First-principles data

According to LDA, Ga4AlP5 (space group I-4m2) (remark: doubtful) has a CBM effective mass of 0.37 m_0.